First-principles data

Crystal & System & Method & Remark & Result \\
\hline
amorphous Si$_{28}$B$_{6}$P$_{4}$O$_{75}$ (BPSG, 3 B : 2 P : 14 Si) & reaction Si-O + H2S → Si-SH + H-O of one molecule with one Si-O bond, at one 1.66 Å bond picked for a low transition state, with the attacked Si bonded to 4 O, and the leaving O to 1 P and 1 Si at an angle of 123° to the bond, in the product & r2SCAN+rVV10 & the glass is a bond-switching model; other bonds change too & r(Si_attacked–O_leaving) 3.05 Å; distance of the molecule's sulfur atom from the attacked silicon atom 2.11 Å; r(S_mol···H_transferred) 3.84 Å; distance between the leaving O and the transferred H 0.99 Å \\
amorphous Hf2Si2O5N2 & reaction Si-O + H2 → Si-H + H-O of one molecule with one Si-O bond, at one 1.63 Å bond picked for a low product, with the attacked Si bonded to 1 O and 3 N, and the leaving O to 1 Si and 2 Hf at angles of 123° and 126° to the bond, in the product & r2SCAN+rVV10 & a learned potential made the glass; other bonds change too & r(Si_attacked–O_leaving) 3.27 Å; Si–H attack distance (target atom to the attacking atom of the molecule) 1.51 Å; distance between the molecule's attacking and transferred hydrogen atoms 2.88 Å; distance between the leaving O and the transferred H 0.98 Å \\
Zn$_{2}$SiO$_{4}$ in non-crystalline form & reaction Si-O + NH3 → Si-NH2 + H-O of one molecule with one Si-O bond, at one 1.63 Å bond picked for a low transition state, with the attacked Si bonded to 4 O, and the leaving O to 1 Si and 2 Zn at angles of 112° and 141° to the bond, at the transition state & r2SCAN+rVV10 & a learned potential made the glass; other bonds change too; the attacked bond doesn't fully break & r(Si_attacked–O_leaving) 1.67 Å; distance of the molecule's nitrogen atom from the attacked silicon atom 2.62 Å; r(N_mol···H_transferred) 1.88 Å; distance between the leaving O and the transferred H 1.00 Å \\